Calculated properties

Compound & Symmetry & Case & Functional & Remark & Result \\
\hline
α-Al2O3 & R-3c & C on O's site next to La on Al's site, charge +1, spin 1/2, about C1 symmetry, nucleus: O with 1 C at 1.45 Å and 2 Al at 1.86 to 1.98 Å, 1.45 Å from the atom with the most spin & DD-PBE0 on HSE06 geometries & this charge is never the stable one & isotropic ¹⁷O hyperfine coupling a -8.75 MHz; axial ¹⁷O hyperfine coupling b (A∥ = a + 2b) -11.9 MHz; quadrupole coupling eQVzz/h of ¹⁷O -8.64 MHz; net spin on the atom (in its Voronoi cell) 0.062 electrons \\
cassiterite (SnO₂) & - & Mn_{Sn}, charge +1, spin 2, about C2v symmetry, nucleus: O with 1 Mn at 1.85 Å and 2 Sn at 2.11 Å, 1.85 Å from the atom with the most spin & PBEsol on HSE06 geometries & - & isotropic ¹⁷O hyperfine coupling a 0.56 MHz; axial ¹⁷O hyperfine coupling b (A∥ = a + 2b) 2.86 MHz; quadrupole coupling eQVzz/h of ¹⁷O 5.95 MHz; net spin on the atom (in its Voronoi cell) 0.079 electrons \\
m-HfO₂ & - & Agᵢ, charge +2, spin 1/2, about Ci symmetry, nucleus: O with 3 Hf at 2.03 to 2.14 Å, 4.74 Å from the atom with the most spin, mean of 2 alike & DD-PBE0 on HSE06 geometries & - & isotropic ¹⁷O hyperfine coupling a -2.12 MHz; axial ¹⁷O hyperfine coupling b (A∥ = a + 2b) -1.36 MHz; quadrupole coupling eQVzz/h of ¹⁷O 0.69 MHz; net spin on the atom (in its Voronoi cell) 0.008 electrons \\
rock-salt MgO & - & Ti_{Mg}–Sc_{Mg}, charge 0, spin 3/2, about C2v symmetry, nucleus: O with 4 Mg at 2.01 to 2.14 Å, 1 Sc at 2.12 Å and 1 Ti at 2.17 Å, 2.17 Å from the atom with the most spin, mean of 2 alike & r2SCAN on HSE06 geometries & in a test radical the isotropic part was over 25% off the all-electron value & isotropic ¹⁷O hyperfine coupling a -1.31 MHz; axial ¹⁷O hyperfine coupling b (A∥ = a + 2b) 1.69 MHz \\
monoclinic ZrO₂ & #14 & Hᵢ–Ta_{Zr}, charge -1, spin 1/2, about C1 symmetry, nucleus: O with 3 Zr at 2.15 to 2.20 Å, 1 H at 2.25 Å and 1 Ta at 2.25 Å, 2.25 Å from the atom with the most spin & DD-PBE0 on HSE06 geometries & - & isotropic ¹⁷O hyperfine coupling a 1.97 MHz; axial ¹⁷O hyperfine coupling b (A∥ = a + 2b) -2.25 MHz; quadrupole coupling eQVzz/h of ¹⁷O 0.88 MHz; net spin on the atom (in its Voronoi cell) 0.021 electrons \\
ZrHfO₄ & #7 & Zn_{Hf}, polar orthorhombic phase, Hf and Zr in alternate (001) planes, charge -1, spin 1/2, about C1 symmetry, nucleus: O with 1 Zn at 2.09 Å, 1 Hf at 2.26 Å and 1 Zr at 2.28 Å, with the most spin & HSE06 & this charge is never the stable one & isotropic ¹⁷O hyperfine coupling a -49.1 MHz; axial ¹⁷O hyperfine coupling b (A∥ = a + 2b) -126 MHz; quadrupole coupling eQVzz/h of ¹⁷O -14.1 MHz; field-gradient asymmetry η 0.10; net spin on the atom (in its Voronoi cell) 0.852 electrons; net s spin on the atom (in its PAW sphere) 0.012 electrons \\
hexagonal La₂O₃ & #164 & Cr_{La}, charge -2, spin 5/2, about C1 symmetry, nucleus: O with 5 La at 2.42 to 2.80 Å, 3.0 Å from the atom with the most spin & r2SCAN on HSE06 geometries & this charge is never the stable one; the ground state is unsure; in a test radical the isotropic part was over 25% off the all-electron value & isotropic ¹⁷O hyperfine coupling a -6.24 MHz; axial ¹⁷O hyperfine coupling b (A∥ = a + 2b) -1.43 MHz \\
bixbyite In₂O₃ & - & Mo_{In}–Ga_{In}, charge +1, spin 1, on the In site with 6 O at a mean 2.18 Å and the In site with 6 O at a mean 2.19 Å, about C1 symmetry, nucleus: O with 1 Mo at 2.00 Å, 1 Ga at 2.24 Å and 2 In at 2.24 to 2.27 Å, 2.0 Å from the atom with the most spin & HSE06 & - & isotropic ¹⁷O hyperfine coupling a 1.29 MHz; axial ¹⁷O hyperfine coupling b (A∥ = a + 2b) -3.14 MHz; net spin on the atom (in its Voronoi cell) 0.040 electrons; net p spin on the atom (in its PAW sphere) 0.002 electrons \\
alpha-quartz SiO₂ & #154 & Zr_{Si}–P_{Si}, charge 0, spin 1/2, about C1 symmetry, nucleus: O with 1 Si at 1.63 Å and 1 P at 1.64 Å, 1.64 Å from the atom with the most spin & PBEsol on HSE06 geometries & this charge is never the stable one & isotropic ¹⁷O hyperfine coupling a -157 MHz; axial ¹⁷O hyperfine coupling b (A∥ = a + 2b) -21.3 MHz; quadrupole coupling eQVzz/h of ¹⁷O -6.04 MHz; net spin on the atom (in its Voronoi cell) 0.143 electrons \\
β-Ga2O3 & C2/m & Cd on Ga's site, charge 0, spin 1/2, on the Ga site with 6 O at a mean 2.00 Å, about C1 symmetry, nucleus: O with 3 Ga at 1.85 to 2.05 Å and 1 Cd at 2.21 Å, 3.07 Å from the atom with the most spin & HSE06 & - & isotropic ¹⁷O hyperfine coupling a -5.03 MHz; axial ¹⁷O hyperfine coupling b (A∥ = a + 2b) -8.22 MHz; quadrupole coupling eQVzz/h of ¹⁷O -2.73 MHz; field-gradient asymmetry η 0.69; net spin on the atom (in its Voronoi cell) 0.046 electrons; net s spin on the atom (in its PAW sphere) 0.001 electrons \\
HfSiO4 & I41/amd & P on Si's site next to Ti on Hf's site, charge -1, spin 1, about Cs symmetry, nucleus: O with 1 Si at 1.60 Å, 1 Hf at 2.12 Å and 1 Ti at 2.13 Å, 2.13 Å from the atom with the most spin & r2SCAN on HSE06 geometries & in a test radical the isotropic part was over 25% off the all-electron value & isotropic ¹⁷O hyperfine coupling a 2.64 MHz; axial ¹⁷O hyperfine coupling b (A∥ = a + 2b) -0.04 MHz \\
wurtzite ZnO & - & N_{O}–Ag_{Zn}, charge 0, spin 1, about C1 symmetry, nucleus: O with 3 Zn at 1.94 to 1.95 Å and 1 Ag at 2.23 Å, 3.46 Å from the atom with the most spin & DD-PBE0 on HSE06 geometries & the ground state is unsure & isotropic ¹⁷O hyperfine coupling a -7.26 MHz; axial ¹⁷O hyperfine coupling b (A∥ = a + 2b) -4.74 MHz; quadrupole coupling eQVzz/h of ¹⁷O 0.87 MHz; net spin on the atom (in its Voronoi cell) 0.064 electrons \\
cubic Y₂O₃ & #206 & Sc_{Y}, charge +1, spin 1/2, on the Y site with 6 O at a mean 2.28 Å, about C1 symmetry, nucleus: O with 4 Y at 2.23 to 2.35 Å, 2.98 Å from the atom with the most spin & HSE06 & - & isotropic ¹⁷O hyperfine coupling a -2.97 MHz; axial ¹⁷O hyperfine coupling b (A∥ = a + 2b) -4.84 MHz; quadrupole coupling eQVzz/h of ¹⁷O -0.97 MHz; field-gradient asymmetry η 0.69; net spin on the atom (in its Voronoi cell) 0.026 electrons; net s spin on the atom (in its PAW sphere) 0.001 electrons \\
rutile TiO₂ & - & Ru_{Ti}, charge -1, spin 1/2, about D2h symmetry, nucleus: O with 2 Ti at 1.93 to 1.94 Å and 1 Ru at 2.00 Å, 2.0 Å from the atom with the most spin, mean of 2 alike & HSE06 & - & isotropic ¹⁷O hyperfine coupling a 2.02 MHz; axial ¹⁷O hyperfine coupling b (A∥ = a + 2b) -5.97 MHz; quadrupole coupling eQVzz/h of ¹⁷O -3.07 MHz; field-gradient asymmetry η 0.30; net spin on the atom (in its Voronoi cell) 0.040 electrons; net p spin on the atom (in its PAW sphere) 0.021 electrons \\